one magnesium atom incorporated on the silicon sublattice in the outermost plane of the silicon-terminated (021) face of ZrSi2, cell axes ordered c < a < b
functional: rev-vdW-DF2
remark: metastable, as the impurity lies lower away from the site
Mg height above the topmost atoms of the clean surface: 0.67 Å
off-center displacement of Mg: 0.67 Å
nearest Mg–Si separation: 2.82 Å
nearest Mg–Zr separation: 3.12 Å
net Bader charge of Mg: 0.67 e
maximum host-atom displacement: 0.20 Å